Tricarbonyl(trimethylenemethane)ruthenium adsorbed on a full inhibitor layer of butylphosphonic acid (bound by BuPO3H2 + OH* → PC4H10O3* + H2O; 3.4 per nm²) on amorphous SiO2 with 4.1 OH per nm² (1.45 nm² cell) was studied in transition-state theory on rev-vdW-DF2//r2SCAN+rVV10 (remark: not checked against measurements; one patch of a glass that a learned potential made; the slab has a lower form; with estimated vibrations), where its log10 of the rate coefficient for molecular desorption in s⁻¹ at 150 °C equals 12.4. Mo(CO)6 adsorbed on a full inhibitor layer of ethanethiol (bound by EtSH → C2H5S* + ½ H2; 6.1 per nm²), less one molecule per cell, on clean tungsten (110) surface (in-plane cell area 1.48 nm²) was studied in transition-state theory on optB88-vdW//r2SCAN+rVV10 (remark: not checked against measurements; with estimated vibrations), where its log10 of the rate coefficient for molecular desorption in s⁻¹ at 150 °C equals 12.9.